DFT results

When one NH3 molecule in amorphous fluorinated silicon oxide (SiOF) with 7 at.% fluorine (simulation cell Si<sub>36</sub>F<sub>8</sub>O<sub>68</sub>) (at one cell's bottleneck, centred 2.26 Å from the nearest atom of the undisturbed glass, closest contact H to O 2.19 Å, at the transition state) is calculated with r2SCAN+rVV10 (remark: the glass is a bond-switching model; a lower path may be missing), the harmonic wavenumber ν̃ of the 7th highest guest mode in a rigid glass matrix is 610 cm-1, the harmonic wavenumber ν̃ of the 8th highest guest mode in a rigid glass matrix is 480 cm-1, the harmonic wavenumber ν̃ of the 9th highest guest mode in a rigid glass matrix is 320 cm-1, the harmonic wavenumber ν̃ of the 10th highest guest mode in a rigid glass matrix is 290 cm-1 and the harmonic wavenumber ν̃ of the 11th highest guest mode in a rigid glass matrix is 240 cm-1.
When the C–C scission step star-C4* → CCC* + C* on the Ir (211) facet (star-C4: three bare carbon atoms around a fourth) is calculated with optB88-vdW//rev-vdW-DF2 (remark: the same calculation in rev-vdW-DF2 missed its lab check; the surface itself rearranges), the forward barrier E<sub>a</sub>,fwd, referenced to the adsorbed reactant is 0.95 eV.
When the reaction Ga* + 3 F* + 2 Si(CH3)3(OCH3)(g) → Ga vacancy + GaF(OCH3)2(g) + 2 SiF(CH3)3(g) at a top Ga atom (originally bonded to 5 F) on GaF<sub>3</sub>(01-12) at its fivefold site (2.01 nm² cell) is calculated with r2SCAN+rVV10 (remark: this method missed its lab check on which materials etch), the overall energy of reaction per atom etched is 4.13 eV.
When the band of the O-H stretch of OH bonded to Si (2 modes per cell) at the reacting site before the step O-H* + SiH3(NiPr2) → O-SiH3* + HNiPr2 on amorphous SiO2 with 4.1 OH per nm² (1.5 nm² cell) is calculated with rev-vdW-DF2 (remark: not checked against measurements; one small patch, and a learned potential made the glass), the integrated IR absorption intensity per cell, polarised along the surface normal is 100 km/mol.
We ran HSE06 on r2SCAN geometries on an In atom (neighbours O at 2.04, 2.10, 2.11 and 2.18 Å; nearest metal Zn at 2.92 Å; 2.57 Å from the defect) at an O vacancy (charge +1; the missing O was bonded to 3 In and 1 Zn; nearest metals In at 2.1 Å, Zn at 2.2 Å, In at 2.2 Å, In at 2.6 Å and Ga at 3.3 Å) in amorphous In-Ga-Zn oxide (In:Ga:Zn = 2:1:1) (remark: a learned potential made the glass; it may ionize in a larger cell; this form is never the stable one in HSE06) and found that its N<sub>s</sub>↑ − N<sub>s</sub>↓ in the atom's PAW sphere is 0.009 electrons, its α minus β p-electron population in the atom's PAW sphere is 0.002 electrons and its d component of the site-projected spin magnetisation (PAW sphere) is 0.000 electrons.
We ran ωB97X-D3(BJ) on the gas-phase reaction MoO2Br2 + Si(OH)(NH2)3 → MoO(OSi(NH2)3)(OH)Br2 (second reactant: a molecular model of a silanol on nitride; surface modeled: silicon nitride) (remark: another of the model's groups binds in the highest saddle, which may lie too low) and found that its entropy change from separated reactants to the transition state on the singlet potential energy surface at 298 K and 1 bar is -213.2 J/(mol K) and its ΔZPE‡ (singlet, relative to separated reactants) is 0.5 kJ/mol.
We ran DFT (LDA) on Sc-doped tetragonal (P42/nmc) Hf<sub>0.75</sub>Zr<sub>0.25</sub>O<sub>2</sub> with Sc on 6.25% of cation sites and compensating vacancies on 1.56% of O sites (stress-free, one quasi-random Hf23Zr7Sc2O63 cell) (remark: not checked against measurements) and found that its computed E<sub>g</sub> (counting any defect levels) is 4.17 eV.
We ran HSE06 (partly with r2SCAN force constants) + T-matrix and Boltzmann transport on substitutional Ce in diamond (carbon) (charge +2, no free-carrier scattering, 1e20 defects/cm³) (remark: the same calculation in r2SCAN missed its lab check on dopants that give free carriers; from a small supercell, whose images affect the defect strongly) and found that its mean phonon-defect scattering rate τ⁻¹ at 4 THz from the mass perturbation V<sub>M</sub> alone is 9.5 ns⁻¹, its mean phonon-defect scattering rate τ⁻¹ at 6 THz from the mass perturbation V<sub>M</sub> alone is 260 ns⁻¹, its mean phonon-defect scattering rate τ⁻¹ at 8 THz from the mass perturbation V<sub>M</sub> alone is 690 ns⁻¹, its mean phonon-defect scattering rate τ⁻¹ at 12 THz from the mass perturbation V<sub>M</sub> alone is 95 ns⁻¹, its mean phonon-defect scattering rate τ⁻¹ at 16 THz from the mass perturbation V<sub>M</sub> alone is 59 ns⁻¹ and its mean phonon-defect scattering rate τ⁻¹ at 24 THz from the mass perturbation V<sub>M</sub> alone is 75 ns⁻¹.
We ran r2SCAN-D4//PBE0-D3(BJ) on the gas-phase reaction MgCp(NHMe) → MgCp + NHMe (remark: not checked against measurements) and found that its bond dissociation energy at 298 K (as an enthalpy) is 281.3 kJ/mol.
We ran r2SCAN+rVV10 on the etch step (*Si)GeF3 + *Si-F → *Si + *Si + GeF4(g) (GeF4 leaving, with a neighbour's F; once the site has reacted with 2 F2; Ge in place of the reacting Si atom) on Si(100)(2×1)-F, one F atop each dimer atom (1.18 nm² cell) (remark: not checked against measurements) and found that its reaction energy with the products still adsorbed is 2.00 eV.
When a Zn atom (neighbours O at 1.85, 1.91 and 2.00 Å; nearest metal Ga at 2.87 Å; 1.99 Å from the defect) at an O vacancy (charge +1; the missing O was bonded to 2 In, 1 Ga and 1 Zn; nearest metals Ga at 1.6 Å, Zn at 2.0 Å, In at 2.1 Å, In at 2.5 Å and Zn at 3.3 Å) in amorphous phase of InGaZnO<sub>4</sub> (3 K/ps quench) is calculated with HSE06 on r2SCAN geometries (remark: not checked against measurements; a learned potential made the glass; the isotropic part lacks core polarization; this form is never the stable one in HSE06), the contact hyperfine coupling to the Zn-67 nucleus is 45.8 MHz, the ⁶⁷Zn HFC tensor principal value of least magnitude is 35.7 MHz, the intermediate-magnitude ⁶⁷Zn A-tensor principal component is 40.8 MHz and the ⁶⁷Zn hyperfine principal value (largest in magnitude) is 60.9 MHz.
When polar orthorhombic (Pca21) Hf<sub>0.5</sub>Zr<sub>0.5</sub>O<sub>2</sub> with La on 6.25% of the cation sites and F on 3.12% of the anion sites (stress-free, one quasi-random Hf15Zr15La2O62F2 cell, single domain, axis 1 the long one and 3 along the polarization as counted from fluorite) is calculated with DFT-HSE06 (remark: not checked against measurements), the 33 component of the piezoelectric stress tensor e is -1.37 C m⁻², the 31 component of the piezoelectric stress tensor e is -2.08 C m⁻², the 32 component of the piezoelectric stress tensor e is -1.46 C m⁻², the 15 component of the piezoelectric stress tensor e is -0.36 C m⁻² and the 24 component of the piezoelectric stress tensor e is 0.61 C m⁻².
We ran PBE0-D3(BJ)/SMD//B3LYP-D4 on the wet-etch step in which aqueous F⁻ breaks the Si-H bond on silicon (modeled as the cluster SiH(SiH<sub>3</sub>)<sub>2</sub>-H) (2 further explicit waters, etchant at 1 mol/L, associative path) (remark: this method missed its lab check) and found that its maximum Gibbs energy rise from the reactants or any minimum to a later transition state at 25 °C is 108.2 kJ/mol and its log10 k (Eyring, per bond, k in s⁻¹, 25 °C, 1 M etchant) is -6.2.
When an isolated Ne⁰–Cu⁰ atom pair (lowest electronic state found, classical scattering by the repulsive part of the potential, by centre-of-mass energy) is calculated with scalar-relativistic Hartree-Fock (remark: not checked against measurements), the σ<sub>MT</sub>(E = 100 eV) is 2.59 Å², the σ<sub>MT</sub>(E = 300 eV) is 1.48 Å², the σ<sub>MT</sub>(E = 1000 eV) is 0.696 Å² and the σ<sub>MT</sub>(E = 3000 eV) is 0.322 Å².
When the reaction MoO2Cl2 → MoO2Cl* + Cl* on clean W(110) (1.13 nm² cell, gas at 10 Pa) is calculated with transition-state theory on rev-vdW-DF2//r2SCAN+rVV10 (remark: this method missed its lab check on sticking probabilities; an upper limit; no saddle was found; the adsorbed molecule has a nearly broken bond), the common logarithm of the net per-site reaction rate in s⁻¹ at 150 °C, competition from other reactions ignored is 4.3, the common logarithm of the net per-site reaction rate in s⁻¹ at 250 °C, competition from other reactions ignored is 4.2, the common logarithm of the net per-site reaction rate in s⁻¹ at 350 °C, competition from other reactions ignored is 4.2 and the common logarithm of the net per-site reaction rate in s⁻¹ at 450 °C, competition from other reactions ignored is 4.1.
We ran r2SCAN+rVV10 on t-ZrO<sub>2</sub> (P42/nmc) (clamped to the polar phase's (111) plane at 0% biaxial strain, in its own lowest orientation) and found that its volume per cation is 33.65 Å³ and its average in-plane stress (positive = tensile, negative = compressive) is 0.3 GPa.